Relaxed structures from a DFT study of Ni on Al's site in LaAlO3 (R-3c)

They can include metastable forms and reference structures, such as a clean host or a free molecule. Learned potentials proposed many of the starting structures, and made any amorphous part.

A periodic cell (Al31La32NiO96, charge +1), relaxed in HSE06:
160
Lattice="0 0 -13.0697 0 -12.3752 4.3566 -10.7172 6.1876 4.3566" pbc="T T T"
O -1.426 -0.62 -11.979
O -1.247 -7.118 -9.802
La -2.67 -4.636 -9.795
O -0.173 -4.639 -9.798
O -1.252 -2.171 -9.804
La -5.354 0.001 -9.8
O -2.85 0.001 -9.8
La -0.021 -0.003 -9.803
Al 0 -3.09 -8.713
O -1.439 -8.665 -7.626
La -5.361 -6.188 -7.616
O -2.498 -6.187 -7.622
La 0.001 -6.182 -7.626
O -4.11 -4.023 -7.629
O -1.427 -3.708 -7.62
La -8.037 -1.547 -7.616
O -5.187 -1.548 -7.629
La -2.688 -1.55 -7.623
O -6.789 0.616 -7.623
O -1.415 0.621 -7.622
O -9.47 0.933 -7.62
O -4.105 0.925 -7.627
O -7.853 3.089 -7.629
La -5.35 3.088 -7.63
O -9.458 5.267 -7.609
Al -0.031 -9.272 -6.555
Al -8.031 4.611 -6.555
Al -2.681 -4.641 -6.534
Al -5.359 0 -6.535
Al -0.023 -0.021 -6.514
O -3.925 -9.902 -5.45
La -5.36 -3.095 -5.453
O -3.928 -0.616 -5.45
O -1.236 -10.206 -5.44
O -5.54 -7.736 -5.438
La -2.687 -7.729 -5.446
O -0.171 -7.747 -5.445
O -9.29 -5.566 -5.443
O -3.935 -5.566 -5.442
O -6.611 -5.263 -5.444
O -1.252 -5.266 -5.444
O -8.213 -3.094 -5.442
O -2.862 -3.096 -5.444
La -0.002 -3.105 -5.439
O -6.607 -0.93 -5.439
O -1.252 -0.938 -5.442
O -9.289 -0.625 -5.443
La -8.04 1.538 -5.446
O -5.539 1.551 -5.448
O -9.282 3.726 -5.446
Al -2.677 -10.827 -4.357
Al -10.715 -6.184 -4.351
Al -5.363 -6.186 -4.351
Al -8.038 -1.55 -4.351
Al -2.68 -1.546 -4.356
Al -5.362 3.097 -4.357
O -2.508 -9.281 -3.268
La -0.014 -9.265 -3.266
O -4.109 -7.11 -3.265
O -6.793 -6.801 -3.251
O -1.425 -6.812 -3.268
O -10.534 -4.637 -3.252
La -8.039 -4.64 -3.269
O -5.191 -4.633 -3.255
La -2.677 -4.644 -3.269
O -1.432 -2.477 -3.263
O -9.468 -2.176 -3.254
O -4.108 -2.155 -3.271
O -7.864 -0.001 -3.267
La -5.358 0.012 -3.274
O -2.498 0.003 -3.269
O -9.465 2.175 -3.267
O -4.108 2.173 -3.269
O -6.785 2.472 -3.267
La -8.046 4.622 -3.266
O -10.536 4.657 -3.274
O -6.79 -2.479 -3.25
Al -2.68 -7.734 -2.178
Al -5.337 -3.072 -2.198
Al -0.001 -3.093 -2.177
Al -8.039 1.547 -2.178
Al -2.68 1.548 -2.179
La -2.683 -10.824 -1.087
O -0.169 -10.834 -1.101
O -3.935 -8.656 -1.088
O -1.251 -8.358 -1.092
O -6.62 -8.343 -1.085
La -5.346 -6.203 -1.09
O -2.853 -6.187 -1.088
La -0.01 -6.181 -1.082
O -8.255 -6.149 -1.065
O -6.624 -4.075 -1.066
O -1.255 -4.018 -1.086
O -9.236 -3.699 -1.067
O -3.945 -3.714 -1.09
O -5.541 -1.562 -1.082
La -8.032 -1.527 -1.09
La -2.672 -1.543 -1.09
O -0.173 -1.545 -1.084
O -9.292 0.623 -1.09
O -3.933 0.615 -1.093
O -6.612 0.92 -1.089
O -8.213 3.096 -1.089
La -5.361 3.089 -1.087
Ni -8.039 -4.64 0
Al -2.683 -4.641 0.001
Al -10.716 -0.002 0.001
Al -5.36 -0.003 0
La -0.001 -12.373 1.097
O -1.425 -9.902 1.086
O -5.19 -7.721 1.089
La -2.673 -7.739 1.09
O -6.842 -5.581 1.068
O -1.435 -5.566 1.094
O -4.124 -5.262 1.084
O -9.453 -5.205 1.066
O -7.822 -3.131 1.065
La -5.339 -3.089 1.091
O -2.51 -3.094 1.087
La -0.006 -3.094 1.087
O -9.457 -0.937 1.085
O -4.108 -0.921 1.091
O -6.795 -0.631 1.09
O -10.539 1.544 1.092
O -5.187 1.546 1.085
La -2.69 1.543 1.083
La -8.038 1.556 1.09
O -6.788 3.72 1.087
O -9.47 4.025 1.083
Al -5.329 -6.196 2.199
Al 0 -6.187 2.179
Al -8.046 -1.516 2.199
Al -2.68 -1.546 2.178
Al -5.36 3.095 2.178
O -1.251 -11.445 3.273
O -2.862 -9.281 3.265
O -6.609 -7.104 3.254
O -9.287 -6.801 3.25
O -3.921 -6.803 3.27
La -8.039 -4.64 3.27
O -5.543 -4.643 3.253
O -9.284 -2.479 3.251
O -3.934 -2.473 3.266
O -6.619 -2.172 3.253
O -8.224 0.005 3.272
O -6.608 2.162 3.264
O -9.289 2.479 3.267
La -8.04 4.642 3.26
Al -8.04 -7.73 4.352
Al -2.68 -7.734 4.357
Al -10.714 -3.094 4.352
Al -5.362 -3.096 4.352
Al -8.039 1.547 4.357
O -4.113 -8.35 5.446
O -7.864 -6.186 5.442
O -9.466 -4.018 5.444
O -6.787 -3.715 5.443
O -10.537 -1.544 5.438
Al -8.039 -4.64 6.535
La -10.716 -3.093 7.616

A periodic cell (Al31La32NiO96, net moment 1 μB), relaxed in HSE06:
160
Lattice="0 0 -13.0697 0 -12.3752 4.3566 -10.7172 6.1876 4.3566" pbc="T T T"
Al -2.673 -1.537 -10.892
La -0.012 -9.267 -9.784
O -1.25 -7.092 -9.791
O -0.172 -4.624 -9.826
O -3.913 -2.454 -9.777
O -1.234 -2.144 -9.808
O -2.845 0.025 -9.821
O -6.589 2.175 -9.771
Al -5.359 -3.086 -8.709
Al -0.001 -3.094 -8.714
Al -2.694 1.545 -8.707
O -1.544 -8.675 -7.674
O -1.446 -3.722 -7.651
O -4.127 0.923 -7.653
O -2.528 -6.188 -7.614
La -0.02 -6.194 -7.626
O -4.125 -4.028 -7.619
O -5.18 -1.558 -7.596
La -2.678 -1.548 -7.625
O -6.806 0.596 -7.622
O -1.437 0.611 -7.626
O -7.871 3.08 -7.604
La -5.364 3.098 -7.625
O -9.482 5.253 -7.615
Ni -0.001 -9.281 -6.536
Al -8.046 -4.636 -6.524
Al -2.685 -4.638 -6.539
Al -5.359 0 -6.536
Al -8.034 4.638 -6.532
O -3.906 -9.879 -5.467
O -5.532 -7.721 -5.465
La -2.68 -7.733 -5.472
O -0.197 -7.731 -5.48
O -1.237 -5.252 -5.456
O -8.215 -3.078 -5.452
O -2.848 -3.079 -5.467
O -5.539 1.559 -5.475
O -1.206 -10.212 -5.423
La -8.037 -7.729 -5.445
O -9.285 -5.554 -5.412
O -3.92 -5.554 -5.424
O -6.602 -5.245 -5.447
La -5.354 -3.097 -5.446
La -0.001 -3.089 -5.447
O -6.592 -0.923 -5.418
O -1.238 -0.915 -5.423
O -9.282 -0.61 -5.445
O -3.913 -0.595 -5.449
La -8.04 1.548 -5.446
O -9.273 3.722 -5.42
Al -5.359 -6.187 -4.357
Al -8.025 -1.545 -4.364
Al -2.68 -1.546 -4.357
Al -5.36 3.086 -4.362
O -2.504 -9.297 -3.262
O -4.117 -7.13 -3.268
O -6.799 -6.821 -3.29
O -1.434 -6.821 -3.302
La -2.682 -4.646 -3.27
O -1.447 -2.497 -3.264
O -9.513 -2.163 -3.291
O -4.13 -2.174 -3.3
La -5.362 -0.003 -3.267
O -9.485 2.144 -3.263
O -4.124 2.132 -3.287
O -6.806 2.454 -3.294
La -8.04 4.632 -3.265
O -5.187 -4.654 -3.249
O -10.522 -4.643 -3.235
La -8.038 -4.642 -3.243
O -6.813 -2.496 -3.247
O -7.874 -0.024 -3.25
O -2.502 -0.019 -3.24
O -10.547 4.624 -3.245
Al -2.673 -7.738 -2.19
Al -5.35 -3.098 -2.174
Al -0.001 -3.094 -2.179
Al -8.046 1.538 -2.18
Al -2.687 1.551 -2.185
Al -10.713 6.186 -2.177
La -2.673 -10.824 -1.089
O -0.165 -10.816 -1.108
O -3.915 -8.653 -1.074
O -6.593 -8.347 -1.096
O -1.238 -8.343 -1.101
La -10.699 -6.181 -1.089
O -8.191 -6.186 -1.1
La -5.347 -6.195 -1.089
O -2.84 -6.174 -1.118
La -0.001 -6.192 -1.088
O -1.225 -4.012 -1.063
O -3.892 -3.691 -1.108
La -8.035 -1.557 -1.084
O -5.521 -1.535 -1.107
La -2.682 -1.541 -1.092
O -0.176 -1.53 -1.112
O -9.283 0.62 -1.068
O -3.922 0.635 -1.07
O -6.604 0.936 -1.095
O -8.213 3.102 -1.109
La -5.371 3.092 -1.095
O -6.548 -4.027 -1.039
O -9.175 -3.7 -1.041
Al -0.001 -9.281 -0.001
Al -8.004 -4.654 0.024
Al -2.673 -4.638 -0.006
Al -10.713 0.011 0.008
Al -5.359 0 -0.001
Al -0.006 -0.011 -0.01
Al -8.046 4.638 0.005
La -0.001 -12.371 1.087
O -1.445 -9.915 1.059
O -5.186 -7.759 1.111
La -2.681 -7.736 1.082
O -6.795 -5.604 1.104
O -1.441 -5.578 1.087
O -9.469 -5.283 1.076
O -4.123 -5.269 1.053
La -10.706 -3.108 1.069
La -5.348 -3.092 1.093
O -2.506 -3.102 1.108
La -0.001 -3.098 1.089
O -9.475 -0.959 1.079
O -4.115 -0.936 1.093
O -6.797 -0.635 1.068
O -1.436 -0.619 1.066
O -10.543 1.53 1.11
La -8.037 1.541 1.09
O -5.198 1.535 1.106
O -6.827 3.691 1.106
O -9.494 4.012 1.061
O -7.833 -3.124 1.15
Al -5.359 -6.187 2.178
Al -0.006 -6.186 2.175
Al -8.032 -1.551 2.184
Al -5.369 3.098 2.172
O -2.886 -9.251 3.205
O -5.533 -4.616 3.245
O -8.216 0.019 3.239
O -1.244 -11.416 3.276
O -6.596 -7.106 3.302
O -9.278 -6.797 3.268
O -3.923 -6.77 3.251
La -8.038 -4.639 3.273
La -2.679 -4.632 3.264
O -9.274 -2.46 3.296
O -6.595 -2.132 3.285
La -5.357 0.003 3.266
O -9.272 2.497 3.262
Al -2.714 -7.721 4.332
Al -8.039 1.547 4.355
La -2.684 -10.817 5.439
O -4.171 -8.348 5.394
La -5.372 -6.18 5.445
O -6.803 -3.721 5.43
La -8.045 -1.551 5.444
O -9.481 0.915 5.422
O -7.879 -6.201 5.473
O -9.481 -4.031 5.456
O -10.553 -1.559 5.463

A periodic cell (Al31La32NiO96, charge -1, net moment 2 μB), relaxed in HSE06:
160
Lattice="0 0 -13.0697 0 -12.3752 4.3566 -10.7172 6.1876 4.3566" pbc="T T T"
O -1.241 -7.115 -9.804
La -2.671 -4.639 -9.8
O -0.182 -4.638 -9.805
O -1.245 -2.16 -9.805
O -2.897 -0.029 -9.781
O -6.605 2.156 -9.799
La 0 -9.282 -9.748
Al -0.001 -3.094 -8.713
Al -2.7 1.532 -8.696
O -1.53 -8.664 -7.674
La -2.658 -10.815 -7.606
La -5.362 -6.182 -7.622
O -2.499 -6.178 -7.621
La -0.001 -6.213 -7.606
O -4.117 -4.028 -7.623
O -6.79 -3.702 -7.621
O -1.439 -3.702 -7.628
La -2.679 -1.552 -7.623
O -5.161 -1.545 -7.625
O -6.8 0.6 -7.622
O -1.461 0.596 -7.583
O -4.129 0.948 -7.62
O -7.839 3.083 -7.617
O -9.464 5.212 -7.641
Ni -0.001 -9.281 -6.534
Al -2.682 -4.636 -6.532
Al -5.359 0 -6.534
Al -0.003 -0.001 -6.531
Al -8.036 4.636 -6.537
La -0.001 -12.35 -5.463
O -3.935 -9.893 -5.451
La -2.657 -7.747 -5.463
O -6.603 -5.259 -5.451
O -2.879 -3.083 -5.452
O -9.258 -0.596 -5.485
O -1.296 -10.297 -5.39
La -8.033 -7.736 -5.446
O -5.549 -7.737 -5.441
O -0.23 -7.652 -5.39
O -3.926 -5.577 -5.445
O -1.255 -5.212 -5.427
O -8.219 -3.103 -5.447
La -5.362 -3.102 -5.443
O -6.589 -0.948 -5.448
O -1.236 -0.942 -5.428
O -3.918 -0.6 -5.447
O -5.557 1.545 -5.444
La -8.04 1.552 -5.446
O -9.28 3.702 -5.441
Al -5.359 -6.188 -4.356
Al -8.019 -1.532 -4.372
Al -2.679 -1.546 -4.355
Al -5.359 3.094 -4.357
Al -0.004 -6.163 -4.339
La -5.356 -9.273 -3.269
O -2.499 -9.272 -3.265
La -0.001 -9.281 -3.32
O -4.115 -7.116 -3.261
O -6.793 -6.798 -3.267
O -10.489 -4.723 -3.322
O -5.17 -4.638 -3.271
La -2.685 -4.639 -3.266
O -6.784 -2.482 -3.261
O -1.44 -2.493 -3.265
O -4.113 -2.156 -3.27
O -9.423 -2.078 -3.322
O -7.822 0.029 -3.288
La -5.353 0 -3.266
O -2.494 -0.004 -3.264
O -4.115 2.148 -3.28
O -9.474 2.16 -3.264
O -6.791 2.501 -3.26
O -10.537 4.638 -3.264
La -8.047 4.639 -3.269
O -1.437 -6.768 -3.23
La -8.061 -4.628 -3.249
Al -2.68 -7.731 -2.175
Al -5.354 -3.094 -2.175
Al -0.001 -3.094 -2.178
Al -2.682 1.549 -2.181
Al -8.035 1.551 -2.18
La -2.671 -10.823 -1.088
O -0.179 -10.832 -1.083
O -3.929 -8.673 -1.091
O -1.251 -8.352 -1.087
O -6.602 -8.347 -1.089
O -8.219 -6.198 -1.091
La -5.356 -6.193 -1.09
O -2.876 -6.193 -1.072
La 0 -6.198 -1.088
O -6.564 -4.043 -1.067
O -1.238 -4.042 -1.087
O -3.908 -3.7 -1.099
La -8.061 -1.56 -1.106
O -0.204 -1.555 -1.092
O -5.545 -1.547 -1.088
La -2.685 -1.54 -1.087
O -9.278 0.619 -1.091
O -3.93 0.613 -1.091
O -6.604 0.939 -1.088
La -10.714 3.099 -1.09
O -8.225 3.095 -1.086
La -5.362 3.09 -1.089
O -9.189 -3.711 -1.038
Al -0.001 -9.281 0.001
Al -8.015 -4.65 0.017
Al -2.68 -4.641 0.001
Al -5.359 0 0.001
Al -8.039 4.641 0
La -0.001 -12.365 1.09
O -1.434 -9.9 1.084
O -5.16 -7.733 1.088
La -2.671 -7.739 1.09
O -6.797 -5.594 1.097
O -1.439 -5.573 1.096
O -9.478 -5.26 1.092
O -4.122 -5.241 1.088
O -7.826 -3.106 1.126
La -5.356 -3.09 1.09
O -2.493 -3.095 1.087
La -0.004 -3.099 1.091
O -9.464 -0.934 1.095
O -4.115 -0.939 1.089
O -6.789 -0.613 1.092
O -1.441 -0.619 1.092
La -8.033 1.541 1.088
O -5.174 1.547 1.089
O -10.514 1.555 1.093
O -6.811 3.7 1.1
O -9.48 4.042 1.088
Al -5.359 -6.188 2.179
Al -2.683 -1.551 2.181
Al -8.036 -1.548 2.182
Al -5.364 3.095 2.176
O -2.892 -9.269 3.232
O -1.255 -11.441 3.262
O -6.597 -7.134 3.269
O -9.279 -6.802 3.262
O -3.922 -6.781 3.261
La -8.047 -4.636 3.268
O -5.559 -4.642 3.27
O -9.285 -2.475 3.273
O -3.928 -2.501 3.261
O -6.603 -2.148 3.281
O -8.224 0.004 3.266
La -5.365 0 3.267
O -9.278 2.493 3.266
Al -2.703 -7.725 4.341
Al -10.714 6.163 4.341
Al -5.36 -3.094 4.358
Al -8.039 1.546 4.357
O -4.155 -8.333 5.425
O -7.843 -6.182 5.429
O -9.467 -4.023 5.445
La -8.047 -1.552 5.446
O -10.54 -1.543 5.441
O -9.482 0.942 5.429
Al -8.039 -4.644 6.532
Al -10.715 0.001 6.532
O -9.282 -5.607 7.588

A periodic cell (Al31La32NiO96, charge +1), relaxed in DD-r2SCAN (22.6% exact exchange):
160
Lattice="0 0 -13.0462 0 -12.3347 4.3487 -10.6821 6.1673 4.3487" pbc="T T T"
O -1.404 -0.65 -11.957
O -1.263 -7.061 -9.783
La -2.662 -4.622 -9.778
O -0.136 -4.623 -9.781
O -1.267 -2.195 -9.785
La -5.338 0.002 -9.782
O -2.805 0.001 -9.782
La -0.017 -0.004 -9.786
Al 0 -3.08 -8.696
O -1.414 -8.602 -7.612
La -5.343 -6.168 -7.601
O -2.53 -6.167 -7.608
La -0.001 -6.162 -7.611
O -4.078 -3.977 -7.614
O -1.404 -3.729 -7.607
La -8.012 -1.541 -7.601
O -5.208 -1.543 -7.614
La -2.68 -1.545 -7.609
O -6.747 0.648 -7.608
O -1.391 0.652 -7.609
O -9.42 0.895 -7.607
O -4.072 0.89 -7.611
O -7.868 3.079 -7.613
La -5.334 3.078 -7.615
O -9.409 5.282 -7.595
Al -0.03 -9.241 -6.542
Al -2.672 -4.626 -6.522
Al -5.342 0 -6.523
Al -0.024 -0.02 -6.502
Al -8.007 4.597 -6.542
O -1.251 -10.141 -5.431
O -3.932 -9.902 -5.439
O -5.484 -7.71 -5.429
La -2.679 -7.704 -5.435
O -0.131 -7.723 -5.434
O -9.279 -5.516 -5.432
O -3.941 -5.515 -5.431
O -6.609 -5.278 -5.433
O -1.266 -5.282 -5.434
O -8.15 -3.085 -5.431
La -5.342 -3.084 -5.443
O -2.813 -3.086 -5.434
La -0.003 -3.093 -5.429
O -6.605 -0.894 -5.429
O -1.268 -0.899 -5.431
O -9.279 -0.655 -5.432
O -3.936 -0.648 -5.438
La -8.014 1.534 -5.435
O -5.483 1.546 -5.437
La -2.676 1.545 -5.433
O -9.271 3.747 -5.435
Al -2.668 -10.792 -4.348
Al -10.681 -6.165 -4.343
Al -5.346 -6.166 -4.343
Al -8.012 -1.545 -4.343
Al -2.672 -1.542 -4.348
O -2.535 -9.251 -3.261
La -0.013 -9.238 -3.258
O -4.078 -7.055 -3.258
O -1.403 -6.822 -3.261
La -8.013 -4.625 -3.266
La -2.667 -4.628 -3.263
O -1.408 -2.435 -3.257
O -4.075 -2.184 -3.264
O -7.876 -0.002 -3.26
La -5.34 0.011 -3.266
O -2.53 0.003 -3.262
La -0.002 0.002 -3.253
O -9.416 2.198 -3.26
O -4.077 2.198 -3.261
O -6.746 2.433 -3.261
O -10.538 4.64 -3.265
La -8.017 4.61 -3.258
O -6.753 -6.812 -3.246
O -10.538 -4.623 -3.246
O -5.213 -4.62 -3.248
O -6.749 -2.44 -3.245
O -9.418 -2.202 -3.247
Al -2.672 -7.709 -2.173
Al -5.32 -3.063 -2.194
Al -0.001 -3.083 -2.173
Al -8.013 1.542 -2.173
Al -2.671 1.542 -2.174
O -0.13 -10.798 -1.099
O -3.941 -8.597 -1.085
O -1.266 -8.363 -1.088
O -6.616 -8.348 -1.084
La -5.331 -6.179 -1.088
O -2.809 -6.167 -1.085
La -0.009 -6.161 -1.081
O -8.181 -6.129 -1.061
O -6.627 -4.021 -1.061
O -1.272 -3.973 -1.085
O -9.229 -3.729 -1.063
O -3.953 -3.735 -1.087
O -5.487 -1.556 -1.082
La -8.008 -1.525 -1.089
La -2.664 -1.538 -1.086
O -0.136 -1.54 -1.081
O -3.94 0.646 -1.089
O -9.28 0.651 -1.086
O -6.609 0.886 -1.086
O -8.15 3.086 -1.087
La -5.343 3.079 -1.084
Al -5.345 -9.248 0.001
Ni -8.013 -4.625 0.001
Al -2.676 -4.626 0.001
Al -10.681 -0.003 0.001
Al -5.344 -0.004 0.001
O -1.403 -9.904 1.084
O -5.212 -7.695 1.087
La -2.665 -7.714 1.088
O -6.796 -5.522 1.065
O -1.412 -5.516 1.092
O -4.092 -5.277 1.084
O -9.399 -5.23 1.063
O -7.845 -3.122 1.062
La -5.326 -3.079 1.091
O -2.539 -3.084 1.087
La -0.006 -3.085 1.086
O -9.409 -0.903 1.086
O -4.077 -0.889 1.089
O -6.755 -0.664 1.088
O -10.542 1.538 1.09
O -5.208 1.539 1.086
La -2.681 1.539 1.083
La -8.012 1.551 1.088
O -6.747 3.739 1.085
O -9.42 3.978 1.082
Al -5.314 -6.177 2.195
Al -0.001 -6.167 2.176
Al -8.019 -1.512 2.196
Al -2.672 -1.542 2.175
Al -5.343 3.084 2.175
O -6.608 -7.048 3.249
O -9.276 -6.811 3.247
O -5.488 -4.628 3.248
O -9.273 -2.439 3.248
O -6.617 -2.199 3.248
O -1.265 -11.441 3.267
O -2.813 -9.252 3.261
La 0 -9.25 3.255
O -3.93 -6.816 3.265
La -8.013 -4.625 3.269
O -3.94 -2.433 3.261
O -8.157 0.005 3.267
O -6.606 2.189 3.26
O -9.278 2.436 3.262
La -8.014 4.626 3.255
Al -8.014 -7.705 4.345
Al -2.672 -7.709 4.35
Al -10.68 -3.084 4.345
Al -5.345 -3.086 4.345
Al -8.013 1.542 4.35
O -4.08 -8.358 5.437
O -7.876 -6.166 5.433
O -9.417 -3.973 5.435
O -6.747 -3.735 5.434
O -10.541 -1.54 5.431
Al -8.013 -4.625 6.524

A periodic cell (Al31La32NiO96, net moment 1 μB), relaxed in DD-r2SCAN (22.6% exact exchange):
160
Lattice="0 0 -13.0462 0 -12.3347 4.3487 -10.6821 6.1673 4.3487" pbc="T T T"
Al -2.664 -1.532 -10.871
La -0.014 -9.237 -9.769
O -1.265 -7.034 -9.775
O -0.136 -4.606 -9.81
O -3.918 -2.413 -9.757
O -1.248 -2.164 -9.787
O -2.8 0.027 -9.807
O -6.586 2.201 -9.753
Al -5.341 -3.076 -8.692
Al 0 -3.083 -8.697
Al -2.684 1.539 -8.691
O -1.513 -8.611 -7.663
O -2.555 -6.168 -7.598
La -0.018 -6.176 -7.613
O -4.093 -3.985 -7.605
O -1.422 -3.742 -7.637
O -5.201 -1.555 -7.58
La -2.669 -1.543 -7.61
O -6.763 0.625 -7.609
O -1.413 0.637 -7.615
O -4.093 0.885 -7.638
O -7.881 3.068 -7.587
La -5.345 3.087 -7.611
O -9.432 5.265 -7.602
Ni 0 -9.251 -6.523
Al -8.019 -4.621 -6.512
Al -2.676 -4.622 -6.527
Al -5.342 0 -6.523
Al -8.007 4.623 -6.519
O -3.912 -9.874 -5.452
O -5.479 -7.693 -5.458
La -2.67 -7.709 -5.459
O -0.154 -7.703 -5.472
O -2.802 -3.068 -5.458
O -5.482 1.556 -5.466
O -1.226 -10.14 -5.413
La -8.011 -7.705 -5.434
O -9.272 -5.502 -5.401
O -3.925 -5.503 -5.413
O -6.598 -5.255 -5.433
O -1.251 -5.265 -5.444
O -8.152 -3.065 -5.446
La -5.338 -3.087 -5.435
La -0.001 -3.08 -5.437
O -6.59 -0.885 -5.408
O -1.253 -0.878 -5.412
O -9.271 -0.636 -5.431
O -3.92 -0.624 -5.437
La -8.014 1.543 -5.435
O -9.261 3.743 -5.409
Al -7.999 -1.539 -4.355
Al -5.342 3.076 -4.353
Al -5.342 -6.167 -4.349
Al -2.671 -1.541 -4.348
O -2.531 -9.269 -3.251
O -4.085 -7.079 -3.264
O -6.758 -6.831 -3.284
O -1.411 -6.832 -3.296
La -2.673 -4.63 -3.263
O -1.423 -2.458 -3.259
O -9.457 -2.194 -3.284
O -4.097 -2.2 -3.292
La -5.343 -0.002 -3.259
O -9.435 2.165 -3.259
O -4.093 2.155 -3.28
O -6.765 2.413 -3.289
La -8.012 4.618 -3.258
O -10.529 -4.631 -3.225
La -8.013 -4.626 -3.238
O -5.204 -4.642 -3.239
O -6.771 -2.46 -3.245
O -7.883 -0.027 -3.239
O -2.531 -0.02 -3.232
O -10.547 4.607 -3.235
Al -2.664 -7.713 -2.185
Al -5.333 -3.087 -2.169
Al 0 -3.083 -2.174
Al -8.019 1.532 -2.174
Al -2.678 1.546 -2.18
Al -10.678 6.166 -2.171
La -2.666 -10.79 -1.086
O -0.13 -10.778 -1.108
O -3.92 -8.592 -1.07
O -6.59 -8.349 -1.092
O -1.251 -8.343 -1.095
La -10.665 -6.158 -1.084
O -8.128 -6.166 -1.099
La -5.332 -6.174 -1.087
O -2.796 -6.152 -1.118
La -0.001 -6.171 -1.085
O -1.241 -3.964 -1.061
O -3.9 -3.707 -1.101
La -8.011 -1.556 -1.081
O -5.469 -1.527 -1.108
La -2.673 -1.537 -1.088
O -0.138 -1.523 -1.111
O -9.27 0.651 -1.063
O -3.927 0.665 -1.066
O -6.599 0.906 -1.09
O -8.15 3.094 -1.109
La -5.352 3.082 -1.091
O -6.548 -3.98 -1.038
O -9.17 -3.723 -1.034
Al 0 -9.251 0
Al -7.979 -4.639 0.024
Al -2.664 -4.622 -0.005
Al -10.678 0.011 0.009
Al -5.342 0 0
Al -0.005 -0.011 -0.009
Al -8.019 4.623 0.006
La 0 -12.331 1.086
O -1.421 -9.914 1.058
O -5.205 -7.734 1.111
La -2.672 -7.709 1.08
O -6.753 -5.555 1.1
O -1.416 -5.53 1.082
O -9.418 -5.3 1.078
O -4.089 -5.285 1.053
La -10.669 -3.097 1.072
O -7.844 -3.113 1.148
La -5.331 -3.081 1.092
O -2.533 -3.094 1.11
La 0 -3.086 1.089
O -9.427 -0.926 1.078
O -4.084 -0.906 1.09
O -6.756 -0.664 1.066
O -1.413 -0.65 1.063
O -10.545 1.523 1.112
La -8.01 1.538 1.088
O -5.214 1.528 1.108
O -6.783 3.708 1.101
O -9.442 3.965 1.061
Al -5.342 -6.167 2.175
Al -0.005 -6.165 2.172
Al -8.005 -1.545 2.181
Al -5.35 3.088 2.17
O -2.839 -9.221 3.201
O -3.93 -6.779 3.249
O -5.478 -4.6 3.238
O -8.153 0.02 3.232
O -1.256 -11.408 3.271
O -6.594 -7.049 3.297
O -9.267 -6.804 3.267
La -8.011 -4.625 3.269
La -2.671 -4.618 3.259
O -9.262 -2.42 3.291
O -6.591 -2.155 3.28
La -5.34 0.003 3.26
O -9.26 2.459 3.26
Al -2.704 -7.695 4.325
Al -8.012 1.542 4.349
La -2.672 -10.778 5.43
O -4.135 -8.354 5.388
La -5.351 -6.16 5.436
O -9.432 -3.991 5.444
O -6.763 -3.742 5.419
La -8.017 -1.545 5.436
O -9.43 0.879 5.413
O -7.887 -6.182 5.467
O -10.553 -1.556 5.457
